a-InGaZnO4 at a low density of 4.75 g/cm³, Ga atom (neighbours O at 1.82, 1.83, 1.83 and 1.84 Å; nearest metal Zn at 2.73 Å), quenched structure 3, no defects | r²SCAN ΔSCF (remark: not checked against measurements; a learned potential made the glass) | Ga 2p core-level shift (CLS) from the mean Ga binding energy in the pristine film: -0.33 eV